Computed values

When the reaction SiI2* → SiI* + I* on Si-terminated TiSi(210) (axes b < c < a) is calculated with r²SCAN+rVV10//rev-vdW-DF2 (remark: not checked against measurements; a bond is so stretched that an adsorbate may be little more than its pieces), the reaction energy (each species adsorbed separately) is 0.14 eV. When the reaction MoOCl4 → MoOCl3* + Cl* at a full inhibitor layer of bis(dimethylamino)dimethylsilane (bound by SiMe2(NMe2)2 → SiC4H12N* + C2H6N*; 1.3 per nm²) on bare W(110) slab (lateral cell area: 1.48 nm²) is calculated with rev-vdW-DF2//r²SCAN+rVV10 (remark: not checked against measurements; other bonds change too), the reaction energy (from the separated reactants to the adsorbed products) is -4.71 eV.